Computed values

Compound; Space group; Method; Calculated band gap Eg [eV]
Fr2YInI6; #225; hybrid DFT (HSE06); 3.28
CaHP; #62; optB86b-vdW; 0.62